First-principles data

We ran DFT-PBE on WRe2 (space group P6/mmm) and found that its ΔEf is 0.30 eV atom⁻¹.
We ran DFT (LDA) on Bi2Cd2Rb (space group No. 164) and found that its volume per atom is 33.3 A^3/atom.
We ran vdW-DF-cx on ScBi2S4Br (space group No. 12) and found that its ΔEf is -0.99 eV atom⁻¹.
We ran r²SCAN+rVV10 on CrInSe3 (space group No. 164) and found that its volume per atom is 24.5 A^3/atom.